Computed values

TaRuBe (P-62m) | r2SCAN | unscreened plasma energy of free electrons: 2.64 eV | least unscreened plasma energy over polarisations: 2.30 eV | lowest plasmon: 8.42 eV | sunlight absorbed by an opaque piece: 46 % | daylight through a 10 nm film: 13 % | width of hyperbolic range: 0.00 eV
Ga2Ni9Ge (P4/mmm) | r2SCAN | unscreened plasma energy of free electrons: 2.87 eV | least unscreened plasma energy over polarisations: 2.66 eV | lowest plasmon: 18.14 eV | plasmonic quality −ε1/ε2 at 633 nm: 0.50 | sunlight absorbed by an opaque piece: 32 % | daylight through a 10 nm film: 18 %